{"formula": "rock-salt lead selenide", "case": "arsenic substitutional on selenium (As_Se), using elemental reference phases for the atomic chemical potentials", "xc": "HSE06", "remark": "not checked against measurements", "defect formation energy E^f for a mid-gap Fermi level [eV]": 1.34, "favoured charge state with the Fermi energy at the middle of the band gap [e]": -1, "defect formation energy of the -1 charge state for EF at the valence band edge [eV]": 1.70}
{"formula": "Al8SbAs7", "sg": "F-43m", "case": "interstitial potassium (K_i), ordered alloy, elemental reference states for all atomic chemical potentials", "xc": "HSE06", "remark": "a lower state may be missing; not checked against measurements", "defect formation energy E^f for a mid-gap Fermi level [eV]": 2.47, "favoured charge state with the Fermi energy at the middle of the band gap [e]": 1, "defect formation energy of the +1 charge state for EF at the valence band edge [eV]": 1.64}
{"formula": "Zn4SeS3", "sg": "P-43m", "case": "interstitial carbon (C_i), ordered alloy, elemental reference states for all atomic chemical potentials", "xc": "HSE06", "remark": "a lower state may be missing; not checked against measurements", "defect formation energy E^f for a mid-gap Fermi level [eV]": 5.34, "favoured charge state with the Fermi energy at the middle of the band gap [e]": 0.00, "defect formation energy of the +3 charge state for EF at the valence band edge [eV]": 3.41, "defect formation energy of the +2 charge state for EF at the valence band edge [eV]": 3.70, "defect formation energy of the +1 charge state for EF at the valence band edge [eV]": 4.16, "defect formation energy of the 0 charge state for EF at the valence band edge [eV]": 5.34}
{"formula": "InAlP2", "sg": "P-4m2", "case": "Na on In's site, with the pure elements as reservoirs", "xc": "rev-vdW-DF2 with HSE06 band edges", "remark": "not checked against measurements", "defect formation energy E^f for a mid-gap Fermi level [eV]": 1.58, "favoured charge state with the Fermi energy at the middle of the band gap [e]": -2}
{"formula": "Al2SbAs", "sg": "P-4m2", "case": "phosphorus substitutional on antimony (P_Sb), ordered alloy, elemental reference states for all atomic chemical potentials", "xc": "HSE06", "remark": "not checked against measurements", "defect formation energy E^f for a mid-gap Fermi level [eV]": -0.87, "favoured charge state with the Fermi energy at the middle of the band gap [e]": 0.00, "defect formation energy of the 0 charge state for EF at the valence band edge [eV]": -0.87}
{"formula": "ferroelectric LiTaO3", "sg": "R3c", "case": "interstitial Cu, with the pure elements as reservoirs", "xc": "rev-vdW-DF2 with HSE06 band edges", "remark": "a lower state may be missing; the guest may have taken a host atom's site; not checked against measurements", "defect formation energy E^f for a mid-gap Fermi level [eV]": 1.42, "favoured charge state with the Fermi energy at the middle of the band gap [e]": 1}
{"formula": "zinc-blende ZnS", "sg": "F-43m", "case": "chromium substitutional on zinc (Cr_Zn), using elemental reference phases for the atomic chemical potentials", "xc": "HSE06", "remark": "a hybrid suits this metal reservoir poorly; not checked against measurements", "defect formation energy E^f for a mid-gap Fermi level [eV]": 0.67, "favoured charge state with the Fermi energy at the middle of the band gap [e]": 0.00, "defect formation energy of the +1 charge state for EF at the valence band edge [eV]": -0.22, "defect formation energy of the 0 charge state for EF at the valence band edge [eV]": 0.67, "defect formation energy of the -1 charge state for EF at the valence band edge [eV]": 3.35}
{"formula": "luzonite-type Ga3AlAs4", "case": "molybdenum substitutional on aluminum (Mo_Al), ordered alloy, elemental reference states for all atomic chemical potentials", "xc": "rev-vdW-DF2 with HSE06 band edges", "remark": "not checked against measurements", "defect formation energy E^f for a mid-gap Fermi level [eV]": 3.25, "favoured charge state with the Fermi energy at the middle of the band gap [e]": 0.00}